Computed values

RPBE ΔSCF on r²SCAN+rVV10 geometries predicts that a surface Cu atom (bonded to H and 9 Cu; level with the adsorbate-free surface's top heavy atom; one of 3 alike) beside reacted SiH3(OH) (split into H3OSi (on Cu) and H (on Cu)) on clean Cu(111) surface (coverage 1.14 per nm²) (remark: its lab check passed, but had no case like this; other products may be lower) has a Cu 2p3/2 binding energy (referenced to the Fermi level, calibrated to one measured line) of 932.69 eV and a Cu 2p3/2 CLS relative to the substrate component of -0.12 eV.
r²SCAN ΔSCF on r²SCAN+rVV10 geometries gives a surface Cu atom (bonded to O, and to C of the adsorbate; 0.5 Å below the adsorbate-free surface's top heavy atom) beside intact adsorbed Mo(CO)6 on bare Cu2O(111) (coverage 0.81 per nm²) (remark: its lab check passed, but had no case like this; another termination may be more stable; the surface is metastable, as it has a lower form; partly dissociated, with a bond stretched by over 18%; includes a rearrangement of the slab; its calibration, in a metal, may not carry over; a bond of the surface opens; less sure, as electrons probably drifted into a level that the hole pulls down; less sure for a transition metal in a compound) a BE(Cu 2p3/2) relative to E_vac of the surface prior to adsorption (single-line experimental calibration) of 938.33 eV.